Simulation summary

With PBEsol, we obtain for Pd₃PtCu₄ (Im3̄m) a bulk modulus K of 195 GPa. With MACE-MPA-0 (machine-learned potential), we obtain for L12 Ni3Ge (Pm-3m) a bulk modulus K of 189 GPa. With PET-MAD-S 1.6 (machine-learned potential), we obtain for In₂GaPSb₂ (I4̄m2) a bulk modulus K of 51 GPa. With PET-OMat-S (machine-learned potential), we obtain for Pt6Ni5Zn (Immm) a bulk modulus K of 203 GPa. Calculations on ordered IrAsTe₀.₅Se₀.₅ (P2₁) with MACE-MPA-0 (machine-learned potential) yield a bulk modulus K of 146 GPa. Calculations on Cd4Zn6SeS3Te6 (Cm) with PET-MAD-S 1.6+D3(BJ) (machine-learned potential) yield a bulk modulus K of 51 GPa. With PBEsol, we obtain for Sc₈ZrN₆ (R3̄) a bulk modulus K of 133 GPa. Calculations on HfZr2Ni3Ga3 (Amm2) with PET-OMat-S (machine-learned potential) yield a bulk modulus K of 138 GPa. With PET-OMat-S (machine-learned potential), we obtain for FeCo₃Rh₄As₈ (Cm) a bulk modulus K of 149 GPa. Calculations on Sc3RuGa2Al3 (P-62m) with PBEsol yield a bulk modulus K of 106 GPa. Calculations on NaBaBO₃ (C2/m) with SevenNet-l3i5 (machine-learned potential) yield a bulk modulus K of 64 GPa. With PBEsol, we obtain for Au₃Ag₃Ga (P6₃/m) a bulk modulus K of 135 GPa. Calculations on Na4In4AsP3 (P1) with SevenNet-l3i5 (machine-learned potential) yield a bulk modulus K of 25 GPa. Calculations on Au2CuAg3In8 (P1) with MACE-MPA-0 (machine-learned potential) yield a bulk modulus K of 54 GPa. With PET-OMAD-S (machine-learned potential), we obtain for Sc₂TiNbGe₂ (P4̄m2) a bulk modulus K of 97 GPa. With MACE-MPA-0 (machine-learned potential), we obtain for Rh₅Si₂Ge (Pbam) a bulk modulus K of 210 GPa. Calculations on Pt₄Cu₃AgBi₈ (P3̄m1) with PET-MAD-S 1.6 (machine-learned potential) yield a bulk modulus K of 80 GPa. Calculations on Mg2Pd5Ag5 (C2/m) with EAM (force field) (remark: doubtful: it relaxed to a cell whose proportions differ from the given one's by over 8%) yield a bulk modulus K of 101 GPa. With PBEsol, we obtain for Y₃Fe₂B₂N₃ (I4/mmm) a bulk modulus K of 198 GPa. With PBEsol, we obtain for ordered ScTe₀.₅Se₀.₅ (R3m) a bulk modulus K of 82 GPa. With MACE-MPA-0 (machine-learned potential), we obtain for Zr₂TaNb₂Fe (C2/m) a bulk modulus K of 141 GPa. Calculations on Ta₃V₃SiGe₂ (P6̄2m) with PBEsol yield a bulk modulus K of 202 GPa. With PBEsol, we obtain for CaMg₂Au₃ (P4/mmm) a bulk modulus K of 78 GPa. With PBEsol, we obtain for HfTi₂Sb (Cmcm) a bulk modulus K of 126 GPa. Calculations on Sc₃AgRh₂Ge₃ (Amm2) with SevenNet-l3i5 (machine-learned potential) yield a bulk modulus K of 124 GPa. Calculations on V₂ZnN (R3̄m) with PET-OMat-S (machine-learned potential) yield a bulk modulus K of 140 GPa. Calculations on Mg2HgS3 (Fdd2) with PBEsol yield a bulk modulus K of 58 GPa. With PBEsol, we obtain for Sr2MnO3F (P4/nmm) (remark: not the ground state) a bulk modulus K of 113 GPa. Calculations on La₆IrTe₂ (P6̄2m) with HSE06 yield a bulk modulus K of 52 GPa. Calculations on Fe3Pt4Ni2 (C2/m) with EAM (force field) yield a bulk modulus K of 182 GPa. With EAM (force field), we obtain for FeCo₂NiPd (P1̄) a bulk modulus K of 160 GPa. Calculations on ordered RbAlSe₁.₅S₀.₅ (P1) with PET-MAD-S 1.6 (machine-learned potential) yield a bulk modulus K of 17 GPa.